Simulation summary

According to LDA, BrPSn (No. 156) has a lowest optical phonon at the zone centre (negative if imaginary) of 45.92 cm⁻¹.
At the PET-MAD-S 1.6 (machine-learned potential) level, Ge₂LaPd₂ (No. 139) (pressurized to 4 GPa) shows a lowest optical phonon at the zone centre (negative if imaginary) of 77.17 cm⁻¹.
At the PBEsol level, wurtzite MgO (No. 186) (using the ZnO cell parameters) shows a lowest optical phonon at the zone centre (negative if imaginary) of 170.6 cm⁻¹.
According to PET-OMat-S (machine-learned potential), Fe3In2 (R-3m) has a lowest optical phonon at the zone centre (negative if imaginary) of 73.16 cm⁻¹.
At the PET-MAD-S 1.6 (machine-learned potential) level, TaNbCN (P3m1) (-2.4% biaxial strain in the (10-10) plane) shows a lowest optical phonon at the zone centre (negative if imaginary) of 108.2 cm⁻¹.
According to LDA, alpha-SeSn (-0.8% (100) biaxial strain) has a lowest optical phonon at the zone centre (negative if imaginary) of 33.05 cm⁻¹.
At the PBE level, O₃W (No. 129) (-4.5% (110) biaxial strain) shows a lowest optical phonon at the zone centre (negative if imaginary) of -317.9 cm⁻¹.
According to PET-MAD-S 1.6 (machine-learned potential), Ba₂HfSe₆Zr (No. 164) has a lowest optical phonon at the zone centre (negative if imaginary) of -43.58 cm⁻¹.
According to PET-MAD-S 1.6 (machine-learned potential), NiSi₂ (No. 225) has a lowest optical phonon at the zone centre (negative if imaginary) of 324.7 cm⁻¹.
According to PET-OMat-S (machine-learned potential), Ge₃N₈Si₂Sn (No. 44) has a lowest optical phonon at the zone centre (negative if imaginary) of 174.2 cm⁻¹.
At the PBE+D3(BJ) level, Cl₄MgZn (No. 10) shows a lowest optical phonon at the zone centre (negative if imaginary) of 90.18 cm⁻¹, a mean electronic relative permittivity of 3.213 and a long-wavelength refractive index (mean over directions) of 1.793.
According to MEAM (force field), wurtzite CSi ((112̄0)-plane biaxial strain: +2%, cell clamped out of plane) has a lowest optical phonon at the zone centre (negative if imaginary) of 267.9 cm⁻¹.
At the PET-OMat-S (machine-learned potential) level, Pt₄Y₃ (No. 148) shows a lowest optical phonon at the zone centre (negative if imaginary) of 41.32 cm⁻¹.
According to SevenNet-0 (machine-learned potential), CHf₄N (No. 13) has a lowest optical phonon at the zone centre (negative if imaginary) of 53.36 cm⁻¹.
According to PBEsol, AsTa (No. 109) (-0.5% (001) biaxial strain) has a lowest optical phonon at the zone centre (negative if imaginary) of 122.7 cm⁻¹.
According to SevenNet-0 (machine-learned potential), O₈Si₃Sn (No. 160) has a lowest optical phonon at the zone centre (negative if imaginary) of -197.3 cm⁻¹.
At the r2SCAN level, AlCuSSe (No. 160) shows a lowest optical phonon at the zone centre (negative if imaginary) of 60.09 cm⁻¹.
At the PET-OMat-S (machine-learned potential) level, MoNbCN (P4/mmm) shows a lowest optical phonon at the zone centre (negative if imaginary) of -255.6 cm⁻¹.
According to PBEsol, OZn (-0.8% (0001) biaxial strain) has a lowest optical phonon at the zone centre (negative if imaginary) of 86.44 cm⁻¹.
According to GFN1-xTB (tight binding), alpha-Ti (No. 194) (+2.25% [0001] uniaxial strain, lateral dimensions fixed) has a lowest optical phonon at the zone centre (negative if imaginary) of 145.8 cm⁻¹.
According to SevenNet-0 (machine-learned potential), L10 PdPt (No. 123) has a lowest optical phonon at the zone centre (negative if imaginary) of 77.61 cm⁻¹.
At the PET-OMat-S (machine-learned potential) level, AlFe₃ (No. 225) (using the Fe₃Ga cell parameters) shows a lowest optical phonon at the zone centre (negative if imaginary) of 195.0 cm⁻¹.
According to SevenNet-0 (machine-learned potential), GeZn3O4 (P3m1) has a lowest optical phonon at the zone centre (negative if imaginary) of 18.70 cm⁻¹.
At the AM05 level, Au₂S (No. 224) shows a lowest optical phonon at the zone centre (negative if imaginary) of 24.11 cm⁻¹.
According to PET-OMat-S (machine-learned potential), Ag₂Pb₃ (No. 164) has a lowest optical phonon at the zone centre (negative if imaginary) of 43.26 cm⁻¹.
According to r2SCAN, HgZnSSe (P3m1) has a lowest optical phonon at the zone centre (negative if imaginary) of 14.73 cm⁻¹.
At the PBE level, GeHf₂O₆ (No. 21) (+1% (100) biaxial strain) shows a lowest optical phonon at the zone centre (negative if imaginary) of 29.44 cm⁻¹, a mean electronic relative permittivity of 2.632 and a long-wavelength refractive index (mean over directions) of 1.622.
At the PBEsol level, Na2LiSbO4 (P-6m2) shows a lowest optical phonon at the zone centre (negative if imaginary) of 103.1 cm⁻¹.
According to PW91, MgN₂Si (No. 160) has a lowest optical phonon at the zone centre (negative if imaginary) of 188.0 cm⁻¹.
According to PBEsol, AgInLa₆ (No. 187) has a lowest optical phonon at the zone centre (negative if imaginary) of -45.32 cm⁻¹.
At the MACE-MPA-0 (machine-learned potential) level, Co₈MoTa₃ (No. 156) shows a lowest optical phonon at the zone centre (negative if imaginary) of 68.04 cm⁻¹.
According to PBEsol, α-GeTe (No. 160) has a lowest optical phonon at the zone centre (negative if imaginary) of 73.99 cm⁻¹.